HgC2NH8Br3 [P2_1/m]
functional: r2SCAN+rVV10
electron DOS effective mass: 1.0 m₀
electron effective density of states (Nc) at 300 K: 2.5e+19 cm⁻³
CB1–CB2 separation: 0.15 eV
effective mass (holes): 13 m₀
DOS effective mass m*_DOS (holes): 15 m₀
N_v at 300 K: 1.4e+21 cm⁻³

Na3Sc2AlO6 [C2/m]
functional: r2SCAN
electron DOS effective mass: 3.2 m₀
electron effective density of states (Nc) at 300 K: 1.4e+20 cm⁻³
CB1–CB2 separation: 0.25 eV
effective mass (holes): 2.5 m₀
DOS effective mass m*_DOS (holes): 6.7 m₀
N_v at 300 K: 4.4e+20 cm⁻³

Sr3CoIrO6 [C2/c]
functional: r2SCAN+U
electron DOS effective mass: 11 m₀
electron effective density of states (Nc) at 300 K: 9.4e+20 cm⁻³
separation between the lowest conduction band and the next one of the same spin: 0.00 eV
separation between the spin-up and spin-down conduction band minima: 2.57 eV
effective mass (holes): 4.4 m₀
DOS effective mass m*_DOS (holes): 5.0 m₀

Cs2LaBiSe4 [P2/m]
functional: r2SCAN+rVV10
electron DOS effective mass: 0.50 m₀
electron effective density of states (Nc) at 300 K: 8.8e+18 cm⁻³
CB1–CB2 separation: 0.72 eV
effective mass (holes): 0.75 m₀
DOS effective mass m*_DOS (holes): 1.0 m₀
N_v at 300 K: 2.6e+19 cm⁻³

La2H2TeSe [P-3m1]
functional: r2SCAN
electron DOS effective mass: 0.41 m₀
electron effective density of states (Nc) at 300 K: 6.6e+18 cm⁻³
CB1–CB2 separation: 0.40 eV
effective mass (holes): 1.9 m₀
DOS effective mass m*_DOS (holes): 3.6 m₀
N_v at 300 K: 1.7e+20 cm⁻³

Rb3Cu5O4 [P21/c]
functional: r2SCAN
electron DOS effective mass: 1.7 m₀
electron effective density of states (Nc) at 300 K: 5.4e+19 cm⁻³
CB1–CB2 separation: 0.00 eV
effective mass (holes): 7.2 m₀
DOS effective mass m*_DOS (holes): 8.0 m₀
N_v at 300 K: 5.6e+20 cm⁻³

Al2GeO4(OH)2 [C2/c]
functional: r2SCAN
electron DOS effective mass: 0.45 m₀
electron effective density of states (Nc) at 300 K: 7.6e+18 cm⁻³
CB1–CB2 separation: 1.43 eV
effective mass (holes): 10 m₀
DOS effective mass m*_DOS (holes): 26 m₀
N_v at 300 K: 3.2e+21 cm⁻³

aluminium cyclohexaphosphate (aluminum metaphosphate)
functional: r2SCAN
electron DOS effective mass: 0.57 m₀
electron effective density of states (Nc) at 300 K: 1.1e+19 cm⁻³
CB1–CB2 separation: 0.49 eV
effective mass (holes): 10 m₀
DOS effective mass m*_DOS (holes): 10 m₀
N_v at 300 K: 8.3e+20 cm⁻³

RbPHSe3 [C2/m]
functional: r2SCAN+rVV10
electron DOS effective mass: 0.57 m₀
electron effective density of states (Nc) at 300 K: 1.1e+19 cm⁻³
CB1–CB2 separation: 0.09 eV
effective mass (holes): 0.92 m₀
DOS effective mass m*_DOS (holes): 2.0 m₀
N_v at 300 K: 7.3e+19 cm⁻³

KMnOsO6 [P312]
functional: r2SCAN
electron DOS effective mass: 9.0 m₀
electron effective density of states (Nc) at 300 K: 6.8e+20 cm⁻³
separation between the lowest conduction band and the next one of the same spin: 0.01 eV
DOS effective mass m*_DOS (holes): 20 m₀
N_v at 300 K: 2.2e+21 cm⁻³
spacing between the uppermost valence band and the next one of like spin: 0.03 eV

CsCu3O2 [P-3m1]
functional: r2SCAN
electron DOS effective mass: 2.0 m₀
electron effective density of states (Nc) at 300 K: 6.8e+19 cm⁻³
CB1–CB2 separation: 0.77 eV
effective mass (holes): 1.2 m₀
DOS effective mass m*_DOS (holes): 2.7 m₀
N_v at 300 K: 1.1e+20 cm⁻³

C10H8Cl2N2S2Sn [C2/c]
functional: r2SCAN+rVV10
electron DOS effective mass: 10 m₀
electron effective density of states (Nc) at 300 K: 8.2e+20 cm⁻³
CB1–CB2 separation: 0.00 eV
effective mass (holes): 2.7 m₀
DOS effective mass m*_DOS (holes): 2.8 m₀
N_v at 300 K: 1.2e+20 cm⁻³

BaFeO2Br [C2/m]
functional: r2SCAN+U
electron DOS effective mass: 13 m₀
electron effective density of states (Nc) at 300 K: 1.2e+21 cm⁻³
separation between the lowest conduction band and the next one of the same spin: 0.00 eV
effective mass (holes): 8.7 m₀
DOS effective mass m*_DOS (holes): 12 m₀
N_v at 300 K: 1e+21 cm⁻³

C14H10ClNO6 [P-1]
functional: r2SCAN+rVV10
electron DOS effective mass: 5.4 m₀
electron effective density of states (Nc) at 300 K: 3.1e+20 cm⁻³
CB1–CB2 separation: 0.06 eV
effective mass (holes): 8.3 m₀
DOS effective mass m*_DOS (holes): 6.6 m₀
N_v at 300 K: 4.3e+20 cm⁻³

BaNd2BeO5 [P2_1/c]
functional: r2SCAN
electron DOS effective mass: 1.3 m₀
electron effective density of states (Nc) at 300 K: 3.6e+19 cm⁻³
CB1–CB2 separation: 0.21 eV
effective mass (holes): 2.4 m₀
DOS effective mass m*_DOS (holes): 2.5 m₀
N_v at 300 K: 9.7e+19 cm⁻³

C24H38N6O4P2PdS4 [P-1]
functional: r2SCAN+rVV10
electron DOS effective mass: 7.6 m₀
electron effective density of states (Nc) at 300 K: 5.2e+20 cm⁻³
CB1–CB2 separation: 0.68 eV
DOS effective mass m*_DOS (holes): 14 m₀
N_v at 300 K: 1.3e+21 cm⁻³
splitting of the top two valence bands: 0.18 eV

Rb2KBiBr6 [P2_1/c]
functional: r2SCAN+rVV10
electron DOS effective mass: 1.8 m₀
electron effective density of states (Nc) at 300 K: 6.1e+19 cm⁻³
CB1–CB2 separation: 0.00 eV
effective mass (holes): 6.5 m₀
DOS effective mass m*_DOS (holes): 6.5 m₀
N_v at 300 K: 4.1e+20 cm⁻³

bismuth oxide fluoride [R-3m]
functional: r2SCAN
electron DOS effective mass: 2.0 m₀
electron effective density of states (Nc) at 300 K: 6.9e+19 cm⁻³
CB1–CB2 separation: 1.30 eV
effective mass (holes): 2.1 m₀
DOS effective mass m*_DOS (holes): 4.8 m₀
N_v at 300 K: 2.7e+20 cm⁻³

CmMnSbO [P4/nmm]
functional: r2SCAN
electron DOS effective mass: 2.7 m₀
electron effective density of states (Nc) at 300 K: 1.1e+20 cm⁻³
separation between the lowest conduction band and the next one of the same spin: 0.05 eV
effective mass (holes): 0.47 m₀
DOS effective mass m*_DOS (holes): 2.1 m₀
N_v at 300 K: 7.7e+19 cm⁻³

Li9CrN5 [P-1]
functional: r2SCAN
electron DOS effective mass: 9.5 m₀
electron effective density of states (Nc) at 300 K: 7.3e+20 cm⁻³
CB1–CB2 separation: 0.00 eV
effective mass (holes): 6.9 m₀
DOS effective mass m*_DOS (holes): 11 m₀
N_v at 300 K: 9.8e+20 cm⁻³

Au(O2)F4 [P-1]
functional: r2SCAN+rVV10
electron DOS effective mass: 2.8 m₀
electron effective density of states (Nc) at 300 K: 1.2e+20 cm⁻³
separation between the lowest conduction band and the next one of the same spin: 2.62 eV
separation between the spin-up and spin-down conduction band minima: 1.11 eV
effective mass (holes): 2.7 m₀
DOS effective mass m*_DOS (holes): 5.0 m₀

Tl2Ag2NpSe4 [C2/m]
functional: r2SCAN+rVV10
electron DOS effective mass: 6.2 m₀
electron effective density of states (Nc) at 300 K: 3.9e+20 cm⁻³
separation between the lowest conduction band and the next one of the same spin: 0.01 eV
effective mass (holes): 1.1 m₀
DOS effective mass m*_DOS (holes): 1.5 m₀
N_v at 300 K: 4.6e+19 cm⁻³

NaYZnCl6 [P-31c]
functional: r2SCAN+rVV10
electron DOS effective mass: 1.6 m₀
electron effective density of states (Nc) at 300 K: 5e+19 cm⁻³
CB1–CB2 separation: 0.00 eV
effective mass (holes): 6.4 m₀
DOS effective mass m*_DOS (holes): 15 m₀
N_v at 300 K: 1.4e+21 cm⁻³

K6CuSi2O8 [P-1]
functional: r2SCAN
electron DOS effective mass: 21 m₀
electron effective density of states (Nc) at 300 K: 2.3e+21 cm⁻³
separation between the lowest conduction band and the next one of the same spin: 1.31 eV
DOS effective mass m*_DOS (holes): 22 m₀
N_v at 300 K: 2.6e+21 cm⁻³
spacing between the uppermost valence band and the next one of like spin: 0.75 eV